First-principles data

Compound, Space group, Theory, CBM effective mass [m₀]
Ag2SiS3, #36, r²SCAN, 0.24